Simulation summary

According to r²SCAN on HSE06 geometries, a pair made of a Cu atom occupying a Zn lattice site and an In atom occupying a Zn lattice site in wurtzite ZnO (charge +1, spin 1/2, about C1 symmetry, nucleus: Zn with 4 O at 1.94 to 2.00 Å, 3.34 Å from the atom with the most spin) (remark: the sign means little, as η is near 1) has a zinc-67 nuclear quadrupole coupling constant (NQCC) of 7.27 MHz.